rev-vdW-DF2 run on saddle point for F migration into the Ni/Si-terminated (010) surface of NiSi, axes b < a < c, the most weakly bound atom of an adsorbed layer of 10.4 F atoms/nm² (6 per cell), with the others left on the surface, between its most stable site up to 2.15 Å deep and that 2.15 to 4.3 Å deep (remark: a whole plane shifted sideways, so it may depend on the slab's size; the saddle leads to a state with a displaced host atom) finished: shortest F–Ni distance = 2.13 Å
RPBE//rev-vdW-DF2 run on Al(CH3)2 adsorbed on Al-terminated Al3Ti(110) precovered with 10.0 Cl per nm², supercell area of 1.4 nm² (remark: the same calculation in rev-vdW-DF2 missed its lab check on clean surfaces; the surface itself rearranges; the layer rearranges into a lower form than its reference; an adsorbed state may be short-lived; may include a further rebuilding of the surface) finished: formation energy, ΔE_form, using solid Al, CH4 gas and H2 gas as references = 0.86 eV